Calculated properties

Formula	Symmetry	Case	Functional	Result
rhombohedral BiFeO3	R3c	neutral Bi vacancy, 30-atom cell	DFT (PBEsol)	calculated gap between filled and empty levels 0.000 eV
Ge3Si	P3m1	Al substituting for Si (site 2 of 2), 1 in 8	DFT-LDA	calculated gap between filled and empty levels 0.000 eV
B1 PbSe	-	neutral Se antisite on the Pb site (Se_Pb), 32-atom simulation cell	DFT (PBEsol)	calculated gap between filled and empty levels 0.000 eV
Al3NPAs	Imm2	neutral Al antisite on the P site (Al_P), 30-atom simulation cell	HSE06 hybrid DFT	calculated gap between filled and empty levels 0.637 eV
Ga8GeAs7	Fmm2	close dopant pair	DFT (PBEsol)	calculated gap between filled and empty levels 0.000 eV
Cu2CdGeTe4	C2	As substituting for Te (site 1 of 2), under +0.75% of biaxial strain in the (110) plane, 1 in 20	PBE+rVV10L	calculated gap between filled and empty levels 0.000 eV
Ru4Pb3Si	R3	neutral Pb-on-Si antisite, 32-atom cell	HSE06 hybrid DFT	calculated gap between filled and empty levels 0.111 eV
Mo4SeS3Te4	-	neutral Mo monovacancy (V_Mo) (next to 2 S, 1 Se and 3 Te) in a sheet, 36-atom simulation cell	HSE06 hybrid DFT	calculated gap between filled and empty levels 0.491 eV; net spin moment of the cell 1.995 μB; largest spin moment on one atom 0.370 μB
CsBrF4	Immm	neutral F vacancy (site 1 of 3), 24-atom cell	PBE0@PBE	calculated gap between filled and empty levels 3.482 eV; net spin moment of the cell 1 μB; largest spin moment on one atom 0.374 μB
nevskite (BiSe)	P-3m1	substitutional S on the Se site (S_Se) (site 2 of 3), x_S = 16.7%	PBEsol+D3(BJ)	calculated gap between filled and empty levels 0.000 eV
InSbNi2O6	R3	-	DFT-LDA	calculated gap between filled and empty levels 0.015 eV
Zr2Sn2S5Se3	Cm	substitutional Cl on the S site (Cl_S) (site 2 of 3), 1-in-10 replacement	DFT (PBEsol)	calculated gap between filled and empty levels 0.000 eV